When CuLiN16Na14O16Si16 (P1, triclinic) is calculated with HSE06, the calculated electronic band gap is 5.1 eV. We ran HSE06 on As3CdIn3Te (R3m, rhombohedral) and found that its calculated electronic band gap is 0.5 eV.